Calculated properties

According to r2SCAN+rVV10, the band of the bend of NH bonded to two Si (the 2nd highest in wavenumber of 3 such; 2 modes per cell) at the reacting site after the step N-H* + Si(nPr)Cl3 → N-Si(nPr)Cl2* + HCl on β-Si$_3$N$_4$(0001) surface terminated with 6.0 NH$_2$ and 6.0 NH per nm² (slab model with a cell area of 1.5 nm²) (remark: such values missed their lab check in r2SCAN+rVV10; the product may have lower forms) has an intensity-weighted mean harmonic frequency of 1196 cm-1 and a harmonic freq. (deuterated, H → D) of 1031 cm-1.